DFT results

InP in P63mc, wurtzite structure, in shear on (0001) along [1-100], other stresses relaxed by DFT (r2SCAN) -> ε⊥ (normal to the slip plane) at shear strain γ = 21% -0.1 %, ε⊥ (normal to the slip plane) at shear strain γ = 24.5% -0.3 %, ε⊥ (normal to the slip plane) at shear strain γ = 28% -0.5 %, ε⊥ (normal to the slip plane) at shear strain γ = 31.5% -0.8 %, ε⊥ (normal to the slip plane) at shear strain γ = 35% -1.1 %, ε⊥ (normal to the slip plane) at shear strain γ = 38.5% -1.5 %
PtAl₂ in Fm3̄m, fluorite-type, (001)[110] shear at a fixed equitriaxial tension of 2 GPa, other stresses relaxed, stresses and strains counted from the hydrostatic state by DFT (r2SCAN) -> ε⊥ (normal to the slip plane) at shear strain γ = 1.4% 0.0 %, ε⊥ (normal to the slip plane) at shear strain γ = 3.5% -0.1 %, ε⊥ (normal to the slip plane) at shear strain γ = 7% -0.4 %, ε⊥ (normal to the slip plane) at shear strain γ = 10.5% -1.1 %
GaP in F4̄3m, under (111)[11̄0] shear, all other stress components relaxed by DFT (r2SCAN) -> ε⊥ (normal to the slip plane) at shear strain γ = 1.4% 0.0 %, ε⊥ (normal to the slip plane) at shear strain γ = 3.5% 0.0 %, ε⊥ (normal to the slip plane) at shear strain γ = 7% 0.1 %, ε⊥ (normal to the slip plane) at shear strain γ = 10.5% 0.2 %, ε⊥ (normal to the slip plane) at shear strain γ = 14% 0.3 %, ε⊥ (normal to the slip plane) at shear strain γ = 17.5% 0.3 %
WSe2 in P63/mmc, 2H polytype, in shear on (0001) along [1-100], other stresses relaxed by r2SCAN+rVV10 -> ε⊥ (normal to the slip plane) at shear strain γ = 6.1% 0.8 %, ε⊥ (normal to the slip plane) at shear strain γ = 7% 1.0 %, ε⊥ (normal to the slip plane) at shear strain γ = 10.5% 1.1 %